DFT results

Within HSEsol, Sr3Ta2O7 (I4/mmm) is found to have a DOS within ~0.4 eV of E$_{F}$ of 0.187 states/eV per atom.
Within r2SCAN+SOC, a neutral Ga monovacancy (site 1 of 2) in ordered In$_{0.5}$Ga$_{1.5}$NAs (Cmm2) (calculated in a cell of 32 atoms) is found to have a DOS within ~0.4 eV of E$_{F}$ of 0.144 states/eV per atom.
Within r2SCAN+D3(BJ), W$_{3}$TaS$_{4}$Se$_{4}$ (Imm2) is found to have a DOS within ~0.4 eV of E$_{F}$ of 0.264 states/eV per atom.
Hf$_{5}$Sc$_{3}$N$_{8}$ (R$\bar{3}$m) was studied in HLE17, where its DOS within ~0.4 eV of E$_{F}$ equals 0.285 states/eV per atom.